Calculated properties

PBEsol run on Pt₄S₄Se₃Te (space group #1) finished: density of states within about 0.4 eV of the Fermi level = 0.232 states/eV per atom